gaseous ZnEt⁺, singlet, cation of: ethylzinc by ωB97X-D3(BJ) -> Zn-C distance (center to ligand) 2.019 Å
transition state of the gas-phase ligand exchange Ni(CH2CHCH2)Cp + Zn(C2H5)2 → Ni(C2H5)Cp + Zn(CH2CHCH2)(C2H5), singlet path by ωB97X-D3(BJ) -> Zn-C distance (forming bond) 2.15 Å, Zn-C Mayer bond order (forming bond) 0.77
gaseous ZnMe2(SMe2) by PBE0-D3(BJ) -> Zn-C distance (centre to ligand) 1.944 Å, Zn-S distance (centre to ligand) 2.801 Å, intrinsic atomic orbital charge on the central Zn 1.20 e, Bader charge on the central Zn 0.83 e
reaction Zn(CH3)2(g) + SiH4(g) → Zn(SiH3)(CH3)(g) + CH4(g) by ωB97X-D3(BJ) -> Zn-C distance (reacting bond in the first reactant) 1.94 Å, Zn-C Mayer bond order (reacting bond in the first reactant) 1.01, Hirshfeld charge on the Zn in the first reactant 0.48 e, H-Si distance (reacting bond in the second reactant) 1.48 Å, H-Si Mayer bond order (reacting bond in the second reactant) 0.96
gaseous Zn(iPr)Cl by PBE0-D3(BJ) -> Zn-C distance (centre to ligand) 1.938 Å, Zn-Cl distance (centre to ligand) 2.097 Å, intrinsic atomic orbital charge on the central Zn 1.19 e, Bader charge on the central Zn 0.90 e
gas-phase ligand exchange Zn(CH3)2 + Zn(C2H5)2 → Zn(C2H5)(CH3) + Zn(C2H5)(CH3) by ωB97X-D3(BJ) -> Zn-C distance (reacting bond in the first reactant) 1.94 Å, Zn-C Mayer bond order (reacting bond in the first reactant) 1.01, Hirshfeld charge on the Zn in the first reactant 0.48 e, Zn-C distance (reacting bond in the second reactant) 1.96 Å, Zn-C Mayer bond order (reacting bond in the second reactant) 0.97, Hirshfeld charge on the Zn in the second reactant 0.48 e
gaseous ZnEt2(py), py: pyridine by PBE0-D3(BJ) -> Zn-C distance (centre to ligand) 1.967 Å, Zn-N distance (centre to ligand) 2.331 Å, intrinsic atomic orbital charge on the central Zn 1.21 e, Bader charge on the central Zn 0.86 e
gaseous ZnMe(StBu) by PBE0-D3(BJ) -> Zn-C distance (centre to ligand) 1.921 Å, Zn-S distance (centre to ligand) 2.156 Å, intrinsic atomic orbital charge on the central Zn 1.17 e, Bader charge on the central Zn 0.83 e
gaseous Zn(CH2tBu)Cl⁻, doublet, anion of: chloro(neopentyl)zinc by ωB97X-D3(BJ) -> Zn-C distance (center to ligand) 2.047 Å, Zn-Cl distance 2.321 Å, C-Zn-Cl angle 121 degrees
gaseous ZnEt2(NCMe), NCMe: acetonitrile by PBE0-D3(BJ) -> Zn-C distance (centre to ligand) 1.952 Å, Zn-N distance (centre to ligand) 2.587 Å, intrinsic atomic orbital charge on the central Zn 1.18 e, Bader charge on the central Zn 0.84 e
gaseous ZnMe(OCH2CF3)⁻, doublet, anion of: methyl(2,2,2-trifluoroethoxo)zinc by ωB97X-D3(BJ) -> Zn-C distance (center to ligand) 2.026 Å, Zn-O distance 1.933 Å, C-Zn-O angle 120 degrees
gaseous ZnMe(OEt) by PBE0-D3(BJ) -> Zn-C distance (centre to ligand) 1.904 Å, Zn-O distance (centre to ligand) 1.768 Å, intrinsic atomic orbital charge on the central Zn 1.28 e, Bader charge on the central Zn 0.99 e
gaseous [ZnEtCl]2 by PBE0-D3(BJ) -> Zn-C distance (centre to ligand) 1.944 Å, shortest Zn-Cl distance (centre to ligand) 2.291 Å, longest Zn-Cl distance (centre to ligand) 2.351 Å, intrinsic atomic orbital charge on the central Zn 1.24 e, Bader charge on the central Zn 0.96 e, distance between the two central atoms 3.231 Å
gaseous Zn(vinyl)2 by PBE0-D3(BJ) -> Zn-C distance (centre to ligand) 1.910 Å, intrinsic atomic orbital charge on the central Zn 1.20 e, Bader charge on the central Zn 0.86 e
gaseous ZnMeBr⁻, doublet, anion of: bromo(methyl)zinc by ωB97X-D3(BJ) -> Zn-C distance 2.035 Å, Zn-Br distance 2.476 Å, Br-Zn-C angle 116 degrees
gaseous ZnEt(NMe2), name: (dimethylamido)(ethyl)zinc by ωB97X-D3(BJ) -> Zn-C distance (center to ligand) 1.940 Å, Zn-N distance 1.817 Å, C-Zn-N angle 180 degrees
gaseous ZnMe(hmds), name: (bis(trimethylsilyl)amido)(methyl)zinc by ωB97X-D3(BJ) -> Zn-C distance (center to ligand) 1.930 Å, Zn-N distance 1.831 Å, C-Zn-N angle 180 degrees
gaseous ZnCpCl, name: chloro(cyclopentadienyl)zinc by ωB97X-D3(BJ) -> Zn-C distance (center to ligand) 2.230 Å, Zn-Cl distance 2.117 Å, Cl-Zn-Cp angle 180 degrees
gaseous [ZnMe(NMe2)]2 by PBE0-D3(BJ) -> Zn-C distance (centre to ligand) 1.946 Å, Zn-N distance (centre to ligand) 2.033 Å, intrinsic atomic orbital charge on the central Zn 1.28 e, Bader charge on the central Zn 0.98 e, distance between the two central atoms 2.879 Å
gaseous ZnMe(OEt)⁻, doublet, anion of: ethoxo(methyl)zinc by ωB97X-D3(BJ) (remark: the ion is at best metastable) -> Zn-C distance (center to ligand) 2.028 Å, Zn-O distance 1.904 Å, C-Zn-O angle 123 degrees
the reactant complex of the gas-phase ligand exchange AlH(CH3)2 + Zn(C2H5)2 → AlH(C2H5)(CH3) + Zn(C2H5)(CH3), singlet by ωB97X-D3(BJ) -> Zn-C distance (bond that the reaction forms) 3.71 Å, Zn-C Mayer bond order (bond that the reaction forms) 0.00
gaseous ZnMe(NMe2) by PBE0-D3(BJ) -> Zn-C distance (centre to ligand) 1.910 Å, Zn-N distance (centre to ligand) 1.806 Å, intrinsic atomic orbital charge on the central Zn 1.25 e, Bader charge on the central Zn 0.92 e